With HSE, we obtain for wolframite-type nickel molybdate a formation enthalpy of -1.79 eV per atom. In the lab, NiMoO4 (C2/m) shows a formation enthalpy of -251.3 kcal/mol (298 K).

Calculations on the (110) facet of tetragonal ordered In₀.₂₅Ga₀.₂₅Al₀.₅Sb (I-42m) with r2SCAN+rVV10 yield a surface energy per unit area of 0.68 J/m².

With r2SCAN+rVV10, we obtain for the (10-14) surface of MgB2N2 (R-3m) a surface energy per unit area of 0.72 J/m².

Calculations on rhombohedral CaNi₄O₈ (R-3m) (face: (0 0 1)) with r2SCAN+U+rVV10, with faces that a learned potential relaxed and DFT didn't yield an E_f (5 nm NP, from slabs relaxed by MLIP, not DFT) of -1.129 eV per atom.

With r²SCAN, we obtain for SrMg2Ge2 (I4/mmm) a total magnetic moment per atom of 0.00 Bohr magnetons per atom.

With r2SCAN+rVV10, we obtain for MnTa3Se6 (P6322) a D_calc of 8.69 g cm⁻³, an energy above the lowest-energy combination of other phases of -7 meV per atom, a cohesive energy (E_coh) of 5.43 eV per atom and an electronic DOS g(EF) of 0.31 per eV per atom.

Calculations on the (11-23) facet of hexagonal U₂Co₃Be (P6₃/mmc) (ISPIN = 1) with GGA-PBEsol yield a surface energy per unit area of 2.69 J/m².

Calculations on orthorhombic BaSrMn₂O₅ (Pbam) with r2SCAN+U yield a D_calc of 5.72 g cm⁻³ and an energy above the lowest-energy combination of other phases of 11 meV per atom.